DFT results

GGA-PBEsol predicts that SiCO4 in C2221 has a mean electron mass of 0.57 m_e. LDA gives GeBi₄STe₆ in #164 (remark: doubtful: the gap is so narrow that the bands may be inverted) a mean electron mass of 0.14 m_e. GGA-PBEsol gives RbTlO₂ in #166 a mean electron mass of 0.27 m_e. rMS-RPBEl gives Sc₃O₄Br in #123 a mean electron mass of 1.01 m_e. r2SCAN+D3(BJ) gives Al₅GaTe₆ in #8 (remark: doubtful) a mean electron mass of 0.53 m_e. HSE predicts that Ba₂Sr₂P₂O in #139 has a mean electron mass of 0.27 m_e. GGA-PBEsol predicts that ordered Mg₀.₂Cd₀.₂Zn₀.₆S in #160 has a mean electron mass of 0.18 m_e. HSE predicts that half-Heusler NaZnSb in F-43m has a mean electron mass of 0.04 m_e.